* Co3IrSi8 (Cmmm), at 4 GPa: r2SCAN meta-GGA density of states within about 0.4 eV of the Fermi energy 0.304 states/eV per atom
* Nb2O10PTa (P4mm): SevenNet-l3i5 (machine-learned potential) min. optical phonon freq. at Γ (imag. as negative) -211.2 cm-1